Computed values

Compound	System	Theory	Remark	Core-level C 1s binding-energy shift (relative to C bonded to 2 H, C and Al in gaseous Al(iBu)3) [eV]	Initial-state part of the C 1s shift (relative to C bonded to 2 H, C and Al in gaseous Al(iBu)3) [eV]	Final-state (screening) part of the C 1s shift (relative to C bonded to 2 H, C and Al in gaseous Al(iBu)3) [eV]
(101) surface of α-cristobalite SiO₂ with a single-silanol density of 4.9 nm⁻²	C atom (bonded to 2 H, C and Al; C-C 1.54 Å, C-Al 2.00 Å; one of 2 alike) of intact adsorbed Al(iBu)3, adsorbed at a surface density of 0.61 × 10¹⁴ per cm²	r2SCAN ΔSCF on r2SCAN+rVV10 geometries	not checked against measurements	-0.64	-0.02	-0.62